Crystal, Space group, Method, Result
orthorhombic Ni₃Pd₂In₈ intermetallic, "Cmmm, No. 65", DFT-r2SCAN, intensity reflection coefficient at 450 nm 57 %; intensity reflection coefficient at 550 nm 51 %; intensity reflection coefficient at 633 nm 49 %; intensity reflection coefficient at 650 nm 50 %
monoclinic K₂H₄TeO₆, "C2/c, No. 15", r2SCAN+rVV10, effective mass of holes at an angle of 7° to [10−1] 40 m0
tetragonal ordered Mg₀.₅Zn₀.₅Ag, "P4/mmm, No. 123", DFT-r2SCAN, absorptive part of the interband relative permittivity at 0.5 eV 34; absorptive part of the interband relative permittivity at 0.75 eV 14; absorptive part of the interband relative permittivity at 1 eV 5.1; absorptive part of the interband relative permittivity at 1.25 eV 3.6; absorptive part of the interband relative permittivity at 1.5 eV 5.9; absorptive part of the interband relative permittivity at 2 eV 14
cubic MgTiRhPt intermetallic, "F-43m, No. 216", DFT-r2SCAN, mean Bader basin volume V_Bader of Mg 4.9 Å³; mean Bader basin volume V_Bader of Ti 9.4 Å³; mean Bader basin volume V_Bader of Rh 21.0 Å³; mean Bader basin volume V_Bader of Pt 24.8 Å³
hexagonal Y₂Pt₇Al₁₂ intermetallic, "P-6, No. 174", DFT-r2SCAN, width of the energy range where the principal components of Re ε differ in sign 0.00 eV; interband ε2 averaged over 800–2500 nm 43
rhombohedral Y₃Cu₇Al₂ intermetallic, "R-3m, No. 166", DFT-r2SCAN, bulk elastic modulus 104 GPa
Ni4GaGe3, Cm, DFT-r2SCAN, ⟨q_Bader⟩(Ni) -0.22 e; ⟨q_Bader⟩(Ga) 0.44 e; ⟨q_Bader⟩(Ge) 0.14 e
orthorhombic Sc₃B₅O₁₂, "Pmna, No. 53", DFT-r2SCAN, bulk modulus divided by modulus of rigidity 1.75; longitudinal elastic wave velocity (vl) 10.0 km/s; sound velocity vT (shear mode) 5.70 km/s; mean sound velocity vm 6.34 km/s; Debye temperature 927 K; minimum lattice thermal conductivity 2.9 W/mK
tetragonal strontium nickel iridium silicide SrNiIrSi₂, "I-4m2, No. 119", DFT-r2SCAN, density of states at the Fermi energy including spin-orbit interaction 0.47 per eV per atom
monoclinic MnPd₃Ga intermetallic, "C2/c, No. 15", DFT-r2SCAN, average volume per atom 14.7 Å³/atom
orthorhombic Pt₂PdGa intermetallic, "Fmmm, No. 69", DFT-r2SCAN, density of states at the Fermi energy including spin-orbit interaction 0.60 per eV per atom
hexagonal CePt₂In intermetallic, "P6₃/mmc, No. 194", DFT-r2SCAN, N(EF) 1.14 per eV per atom
monoclinic ordered Rb₁.₅K₀.₅InBr₃, "C2/m, No. 12", r2SCAN+rVV10, CBM effective mass 0.60 m0
monoclinic KInGe₂O₆, "C2/c, No. 15", DFT-r2SCAN, zz component of the K electric-field-gradient tensor in its principal axis system 2.00 ×10²¹ V/m²; K-site field-gradient asymmetry parameter 0.36; magnitude of CQ(K) 2.91 MHz; position of the highest-frequency peak in the potassium NQR spectrum 1.49 MHz; zz component of the In electric-field-gradient tensor in its principal axis system 3.36 ×10²¹ V/m²; In-site field-gradient asymmetry parameter 0.92
hexagonal Co₂SbTe₂, "P6₃/mmc, No. 194", r2SCAN+rVV10, width of the energy range where the principal components of Re ε differ in sign 0.00 eV; interband ε2 averaged over 800–2500 nm 33
tetragonal ZrInAl intermetallic, "I4₁/amd, No. 141", DFT-r2SCAN, plasma frequency ωp 3.43 eV; √⟨v_F²⟩ 5.83 ×10⁵ m/s; figure of merit ρ0λ 25.2 ×10⁻¹⁶ Ω m²; lowest Drude plasma frequency 2.98 eV; largest principal plasma frequency 3.63 eV; ρ × λ (best axis) 21.9 ×10⁻¹⁶ Ω m²
rhombohedral lutetium zinc gallium oxide LuZn₃GaO₆, "R3m, No. 160", r2SCAN shifted to the HSE06 gap, n(E ⊥ c) at 589 nm 1.96; refractive index along the c axis at 589 nm 1.94
rhombohedral Ba₂Ag₁₂Al₅ intermetallic, "R-3m, No. 166", DFT-r2SCAN, smallest aluminum–aluminum separation d_min 2.66 angstrom; distance between the nearest silver and aluminum atoms 2.70 angstrom; distance between the nearest barium and silver atoms 3.45 angstrom
tetragonal Sr₄NTe₂, "I4/mmm, No. 139", r2SCAN+rVV10, maximum ρλ over the transport axes 93.9 ×10⁻¹⁶ Ω m²
hexagonal Sc₄SbS₃, "P6₃/mmc, No. 194", DFT-r2SCAN, mean Bader basin volume V_Bader of Sc 11.1 Å³; mean Bader basin volume V_Bader of Sb 34.1 Å³; mean Bader basin volume V_Bader of S 25.4 Å³
tetragonal zirconium platinum aluminum antimonide Zr₂Pt₂AlSb, "I-42d, No. 122", DFT-r2SCAN, magnitude of CQ(Al) 0.331 MHz; position of the highest-frequency peak in the aluminum NQR spectrum 0.099 MHz; zz component of the Sb electric-field-gradient tensor in its principal axis system 1.03 ×10²¹ V/m²; Sb-site field-gradient asymmetry parameter 0.00; magnitude of CQ(Sb) 13.5 MHz; position of the highest-frequency peak in the antimony NQR spectrum 4.06 MHz
orthorhombic Ti₄Co₃Cu intermetallic, "Pmmm, No. 47", DFT-r2SCAN, magnetic polarization J 0.18 T; spin polarization of the density of states at the Fermi level 47 %
monoclinic Y₆GeAs₂Se₃, "C2/m, No. 12", DFT-r2SCAN, n(Y 4d) per atom summed over filled states 2.0; n(Ge 4s) per atom summed over filled states 1.3; occupied Ge 4s band centre relative to EF -8.49 eV; n(Ge 4p) per atom summed over filled states 3.3; occupied Ge 4p band centre relative to EF -1.99 eV; n(As 4s) per atom summed over filled states 1.5
trigonal ZnGeSe₂, "P3m1, No. 156", r2SCAN+rVV10 shifted to the HSE06 gap, n(E ⊥ c) at 589 nm 4.19; refractive index along the c axis at 589 nm 4.10
hexagonal yttrium gold silicide YAuSi, "P6₃/mmc, No. 194", DFT-r2SCAN, density of states at the Fermi energy including spin-orbit interaction 0.44 per eV per atom
tetragonal Fe₄Ir₁₅Pd intermetallic, "P4/mmm, No. 123", DFT-r2SCAN, average volume per atom 13.9 Å³/atom
BaNiAl4, Pmma, DFT-r2SCAN, second-order elastic constant C11 131 GPa; second-order elastic constant C12 39.6 GPa; second-order elastic constant C13 16.9 GPa; second-order elastic constant C22 132 GPa; second-order elastic constant C23 39.3 GPa; second-order elastic constant C33 77.0 GPa
LiPb(CO3)2, R-3, r2SCAN shifted to the HSE06 gap, n(E ⊥ c) at 589 nm 2.76; refractive index along the c axis at 589 nm 2.26
monoclinic rubidium yttrium chloride Rb₃YCl₆, "C2/c, No. 15", r2SCAN+rVV10, "mh* along c 3.2 m0; m*h,b 12 m0"
orthorhombic Sr₂Pb intermetallic, "Pnma, No. 62", DFT-r2SCAN, zz component of the Pb electric-field-gradient tensor in its principal axis system 3.72 ×10²¹ V/m²; Pb-site field-gradient asymmetry parameter 0.72
ScRhCuAu, Pmmm, DFT-r2SCAN, density of states at the Fermi energy including spin-orbit interaction 0.13 per eV per atom
Ba3MnSb2O9, C2/c, r2SCAN+U, magnitude of CQ(Sb) 27.7 MHz; position of the highest-frequency peak in the antimony NQR spectrum 8.02 MHz